First-principles data

[GFN1-xTB (tight binding)] In4GaAl2P7 (R3m), at 1 GPa: V/N = 23.9 Å3/atom
[r2SCAN] Cd3MnAs2I2 (P3m1), spins ferromagnetic (remark: doubtful: it includes the strain energy of another functional's geometry): E_f = -0.38 eV/atom
[PBEsol] rhombohedral In2GaAlO6 (R3), +3% biaxial strain in the (10-10) plane: unit cell dimension c = 14.16 angstrom, crystallographic density Dx = 6.232 g/cm³, average nearest-neighbor distance = 1.987 angstrom, d_min(Al–first shell) = 1.919 angstrom, d_max from Al to its first coordination shell = 2.012 angstrom, perpendicular strain ε⊥ along the (10-10) normal = -2.389 %
[SevenNet-l3i5 (machine-learned potential)] orthorhombic CuInSnO4 (Pmc21): V/N = 13.1 Å3/atom
[HSE06] Hg5S4Se (I-4m2): calculated band gap = 0.26 eV
[r2SCAN] orthorhombic HgZn4Se4Te (Imm2): reciprocal of the direction-averaged inverse hole effective mass = 0.213 m_e
[rev-vdW-DF2] orthorhombic CdPb5S6 (Cmm2) (remark: doubtful: the gap is so narrow that the bands may be inverted): reciprocal of the direction-averaged inverse hole effective mass = 0.267 m_e
[vdW-DF-cx] rhombohedral Al2NP (R3m), +1.2% biaxial strain in the (0001) plane: total energy per atom referenced to zero strain = 2.872 meV/atom, mean in-plane stress σ∥ (positive = tensile) = 2.546 GPa
[PBEsol] tetragonal LiCdH2 (P4/mmm): calculated band gap = 0.00 eV
[PBE] TiSi (Cmmm), +1% uniaxial strain along [010]: cell parameter a = 3.629 angstrom, b-axis length = 4.256 angstrom, unit cell dimension c = 3.803 angstrom, crystallographic density Dx = 4.295 g/cm³, average nearest-neighbor distance = 2.628 angstrom, d_min(Si–first shell) = 2.628 angstrom; vs measured: unstrained TiSi (orthorhombic, Pnma): density = 4.24 g/cm³
[LDA] tetragonal CrNbN2 (P4/mmm), spins ferromagnetic: V/N = 9.4 Å3/atom
[PBE] MoSiC2 (P-4m2), +3% biaxial strain in the (001) plane: DOS within ~0.2 eV of EF = 0.685 states/eV per atom, mean magnitude of the group velocity on the Fermi surface = 3.783 10⁵ m/s, total energy per atom referenced to zero strain = 16.86 meV/atom, mean in-plane stress σ∥ (positive = tensile) = 7.502 GPa